crystal, system, method, attractive force drawing WF back to the surface after 16.11 fs [eV/Å], attractive force drawing WF back to the surface after 33.52 fs [eV/Å], attractive force drawing WF back to the surface after 51.32 fs [eV/Å], attractive force drawing WF back to the surface after 74.58 fs [eV/Å], attractive force drawing WF back to the surface after 98.11 fs [eV/Å], attractive force drawing WF back to the surface after 132.54 fs [eV/Å]
initially clean W(110) with 4.7 F atoms added per nm², "recoil ejection of WF from the surface, outward-normal kick to the whole WF group incl. shared ligands, 10 W-W, 1 W-F and 1 F-W bonds to the surface, W 1.52 Å below the highest atom, 0.85 nm² cell, 0 K, single trajectory at 11.75 eV recoil", r²SCAN molecular dynamics, 3.91, 4.19, 3.54, 3.45, 2.85, 2.18